DFT results

transition-state theory on rev-vdW-DF2//r2SCAN+rVV10 run on amorphous SiO2 surface bearing 4.1 OH groups per nm², reaction O-H* + Ru(EtCp)2 → O-Ru(EtCp)* + EtCpH (Ru(EtCp)2 = bis(ethylcyclopentadienyl)ruthenium) at a full inhibitor layer of acetylacetone (enol) (bound by Hacac → C5H7O2* + H*; 0.7 per nm²), surface cell area 1.45 nm², p = 10 Pa (remark: not checked against measurements; one patch of a glass that a learned potential made; the product can fall back, so it assumes a further step that takes 1 s; the slab has a lower form; with estimated vibrations) finished: log10 of the site-normalized net reaction rate in s⁻¹ at 150 °C, with competing channels neglected = -15.6, log10 of the site-normalized net reaction rate in s⁻¹ at 250 °C, with competing channels neglected = -14.9, log10 of the site-normalized net reaction rate in s⁻¹ at 350 °C, with competing channels neglected = -13.5
transition-state theory on r2SCAN+rVV10 run on bare Mo(110), reaction pyrrole → NC4H4* + H* (by N-H scission), 1.12 nm² cell, gas at 10 Pa (remark: this method missed its lab check on sticking probabilities; with estimated vibrations) finished: log10 of the site-normalized net reaction rate in s⁻¹ at 150 °C, with competing channels neglected = 4.3, log10 of the site-normalized net reaction rate in s⁻¹ at 250 °C, with competing channels neglected = 4.4, log10 of the site-normalized net reaction rate in s⁻¹ at 350 °C, with competing channels neglected = 4.4, log10 of the site-normalized net reaction rate in s⁻¹ at 450 °C, with competing channels neglected = 4.4
transition-state theory on optB88-vdW//r2SCAN+rVV10 run on clean Ru(0001), reaction [C2H5S]* + HfCl4 → Cl* + [C2H5S]HfCl3 at a full inhibitor layer of diethyl disulfide (bound by Et2S2 → 2 C2H5S*; 2.5 per nm²), surface cell area 1.57 nm², p = 10 Pa (remark: not checked against measurements; no saddle was found; the products lie above the transition state; with estimated vibrations) finished: log10 of the site-normalized net reaction rate in s⁻¹ at 150 °C, with competing channels neglected = -7.5, log10 of the site-normalized net reaction rate in s⁻¹ at 250 °C, with competing channels neglected = -4.9, log10 of the site-normalized net reaction rate in s⁻¹ at 350 °C, with competing channels neglected = -3.2
transition-state theory on r2SCAN+rVV10 run on bare W(110), reaction AlCl3 → AlCl2* + Cl* at a full inhibitor layer of butanethiol (bound by BuSH → C4H9* + S* + ½ H2; 2.7 per nm²), less one molecule per cell,, 1.48 nm² cell, gas at 10 Pa (remark: not checked against measurements; an upper limit; other bonds change too; with estimated vibrations) finished: log10 of the site-normalized net reaction rate in s⁻¹ at 150 °C, with competing channels neglected = 4.3, log10 of the site-normalized net reaction rate in s⁻¹ at 250 °C, with competing channels neglected = 4.3, log10 of the site-normalized net reaction rate in s⁻¹ at 350 °C, with competing channels neglected = 4.3
transition-state theory on HSE06-D3(BJ)//r2SCAN+rVV10 run on amorphous Al2O3 surface bearing 7.2 OH groups per nm², reaction O-H* + SiH4 → O-SiH3* + H2, surface cell area 1.11 nm², p = 10 Pa (remark: r2SCAN+rVV10 missed its lab check on sticking probabilities; a higher saddle may lie on the way; an unconfirmed saddle; an upper limit; from a constrained structure, not a true saddle; includes a surface proton's move; one patch of a glass that a learned potential made; other bonds change too; the slab has a lower form) finished: log10 of the site-normalized net reaction rate in s⁻¹ at 150 °C, with competing channels neglected = -3.0, log10 of the site-normalized net reaction rate in s⁻¹ at 250 °C, with competing channels neglected = -2.2, log10 of the site-normalized net reaction rate in s⁻¹ at 350 °C, with competing channels neglected = -1.6, log10 of the site-normalized net reaction rate in s⁻¹ at 450 °C, with competing channels neglected = -1.2
transition-state theory on rev-vdW-DF2//r2SCAN+rVV10 run on amorphous Si3N4 with 4.3 NH2 and 4.3 NH per nm², reaction [CHO2]* + MoCl5 → Cl* + [CHO2]MoCl4 at a full inhibitor layer of HCOOH (bound by HCOOH + NH2* → CHO2* + NH3; 4.3 per nm²), 1.16 nm² cell, gas at 10 Pa (remark: not checked against measurements; its edge-sharing tetrahedra may be unusually reactive; one patch of a glass that a learned potential made; the slab has a lower form; with estimated vibrations) finished: log10 of the site-normalized net reaction rate in s⁻¹ at 250 °C, with competing channels neglected = -12.5, log10 of the site-normalized net reaction rate in s⁻¹ at 400 °C, with competing channels neglected = -9.9, log10 of the site-normalized net reaction rate in s⁻¹ at 550 °C, with competing channels neglected = -8.2
transition-state theory on ωB97M-V//r2SCAN+rVV10 run on amorphous HfO2 with 6.7 OH per nm², reaction [C2H3O2]* + HfCp2Cl2 → Cl* + [C2H3O2]Hf(C5H5)2Cl* (HfCp2Cl2 = dichlorobis(cyclopentadienyl)hafnium) at a full inhibitor layer of acetic acid (bound by AcOH + OH* → C2H3O2* + H2O; 6.7 per nm²), less one molecule per cell,, 1.19 nm² cell, gas at 10 Pa (remark: not checked against measurements; an unconfirmed saddle; one patch of a glass that a learned potential made; the product can fall back, so it assumes a further step that takes 1 s; with estimated vibrations) finished: log10 of the site-normalized net reaction rate in s⁻¹ at 150 °C, with competing channels neglected = -14.1, log10 of the site-normalized net reaction rate in s⁻¹ at 250 °C, with competing channels neglected = -14.0, log10 of the site-normalized net reaction rate in s⁻¹ at 350 °C, with competing channels neglected = -13.9
transition-state theory on rev-vdW-DF2//r2SCAN+rVV10 run on NH2/OH/NH-terminated amorphous Si2N2O (1.7, 3.4 and 3.4 groups/nm², respectively), reaction Ru(tmm)(CO)3 → Ru(tmm)(CO)2* + CO (Ru(tmm)(CO)3 = tricarbonyl(trimethylenemethane)ruthenium) at a full inhibitor layer of (dimethylamino)trimethylsilane (bound by SiMe3(NMe2) + H* → SiC3H9* + C2H7N; 2.5 per nm²), less one molecule per cell,, surface cell area 1.18 nm², p = 10 Pa (remark: not checked against measurements; its edge-sharing tetrahedra may be unusually reactive; one patch of a glass that a learned potential made; the slab has a lower form; with estimated vibrations) finished: log10 of the site-normalized net reaction rate in s⁻¹ at 150 °C, with competing channels neglected = -17.4, log10 of the site-normalized net reaction rate in s⁻¹ at 250 °C, with competing channels neglected = -14.1, log10 of the site-normalized net reaction rate in s⁻¹ at 350 °C, with competing channels neglected = -11.8
transition-state theory on optB88-vdW//r2SCAN+rVV10 run on amorphous Ta2O5 surface bearing 4.7 OH groups per nm², reaction [C5H7O2]* + Ru(tmm)(CO)3 → [C5H7O2]Ru(tmm)(CO)2* + CO (Ru(tmm)(CO)3 = tricarbonyl(trimethylenemethane)ruthenium) at a full inhibitor layer of acetylacetone (enol) (bound by Hacac + OH* → C5H7O2* + H2O; 3.1 per nm²), less one molecule per cell,, surface cell area 1.27 nm², p = 10 Pa (remark: not checked against measurements; one patch of a glass that a learned potential made; the slab has a lower form; with estimated vibrations) finished: log10 of the site-normalized net reaction rate in s⁻¹ at 150 °C, with competing channels neglected = -8.5, log10 of the site-normalized net reaction rate in s⁻¹ at 250 °C, with competing channels neglected = -6.9, log10 of the site-normalized net reaction rate in s⁻¹ at 350 °C, with competing channels neglected = -5.7
transition-state theory on optB88-vdW//r2SCAN+rVV10 run on hydroxylated m-ZrO2(-111) slab carrying 4.5 bridging OH per nm², reaction [C2H3O2]* + MoO2Cl2 → Cl* + [C2H3O2]MoO2Cl* at a full inhibitor layer of acetic acid (bound by AcOH + OH* → C2H3O2* + H2O; 4.5 per nm²), less one molecule per cell,, surface cell area 1.33 nm², p = 10 Pa (remark: not checked against measurements; from a constrained structure, not a true saddle; in the adsorbed product the ligand only bridges to the surface; the constraint may raise the top; the product can fall back, so it assumes a further step that takes 1 s; with estimated vibrations) finished: log10 of the site-normalized net reaction rate in s⁻¹ at 250 °C, with competing channels neglected = -12.9, log10 of the site-normalized net reaction rate in s⁻¹ at 400 °C, with competing channels neglected = -10.6, log10 of the site-normalized net reaction rate in s⁻¹ at 550 °C, with competing channels neglected = -11.2
transition-state theory on optB88-vdW//r2SCAN+rVV10 run on clean Cu(111), reaction HfCp(NMe2)3 → Hf(C5H5)(NMe2)2* + NMe2* (HfCp(NMe2)3 = (cyclopentadienyl)tris(dimethylamido)hafnium) at a full inhibitor layer of methanethiol (bound by MeSH → CH3S* + ½ H2; 6.1 per nm²), less one molecule per cell,, surface cell area 1.48 nm², p = 10 Pa (remark: not checked against measurements; an unconfirmed saddle; the inhibitors move aside, over an unknown barrier; the product can fall back, so it assumes a further step that takes 1 s; with estimated vibrations) finished: log10 of the site-normalized net reaction rate in s⁻¹ at 150 °C, with competing channels neglected = -17.5, log10 of the site-normalized net reaction rate in s⁻¹ at 250 °C, with competing channels neglected = -17.5, log10 of the site-normalized net reaction rate in s⁻¹ at 350 °C, with competing channels neglected = -17.4
transition-state theory on rev-vdW-DF2//r2SCAN+rVV10 run on clean Co(0001), reaction Ru(EtCp)2 → Ru(EtCp)* + EtCp* (Ru(EtCp)2 = bis(ethylcyclopentadienyl)ruthenium) at a full inhibitor layer of aniline (bound by aniline → C6H6N* + ½ H2; 2.0 per nm²), surface cell area 1.47 nm², p = 10 Pa (remark: not checked against measurements; from a constrained structure, not a true saddle; the inhibitors move aside, over an unknown barrier; the product can fall back, so it assumes a further step that takes 1 s; with estimated vibrations) finished: log10 of the site-normalized net reaction rate in s⁻¹ at 150 °C, with competing channels neglected = -14.9, log10 of the site-normalized net reaction rate in s⁻¹ at 250 °C, with competing channels neglected = -14.4, log10 of the site-normalized net reaction rate in s⁻¹ at 350 °C, with competing channels neglected = -14.2
transition-state theory on rev-vdW-DF2//r2SCAN+rVV10 run on amorphous MoO3 with 4.1 OH/nm² (model of the native oxide on Mo), reaction O-H* + MoO2Cl2 → O-MoO2Cl* + HCl at a full inhibitor layer of butylphosphonic acid (bound by BuPO3H2 + OH* → PC4H10O3* + H2O; 3.4 per nm²), less one molecule per cell,, surface cell area 1.46 nm², p = 10 Pa (remark: not checked against measurements; from a constrained structure, not a true saddle; one patch of a glass that a learned potential made; the products lie above the transition state; the reference layer relaxed to a lower form; with estimated vibrations) finished: log10 of the site-normalized net reaction rate in s⁻¹ at 250 °C, with competing channels neglected = -1.9, log10 of the site-normalized net reaction rate in s⁻¹ at 400 °C, with competing channels neglected = -1.7, log10 of the site-normalized net reaction rate in s⁻¹ at 550 °C, with competing channels neglected = -1.5
transition-state theory on r2SCAN+rVV10 run on bare TiN(100), reaction Ru(C6H6)(chd) → Ru(chd)* + C6H6* (Ru(C6H6)(chd) = (benzene)(1,3-cyclohexadiene)ruthenium) at a full inhibitor layer of aniline (bound by aniline → C6H6N* + ½ H2; 4.5 per nm²), 1.78 nm² cell, gas at 10 Pa (remark: not checked against measurements; a structure isn't fully relaxed; from a constrained structure, not a true saddle; the final products' energy is unknown; with estimated vibrations) finished: log10 of the site-normalized net reaction rate in s⁻¹ at 150 °C, with competing channels neglected = -73.3, log10 of the site-normalized net reaction rate in s⁻¹ at 250 °C, with competing channels neglected = -59.5, log10 of the site-normalized net reaction rate in s⁻¹ at 350 °C, with competing channels neglected = -50.1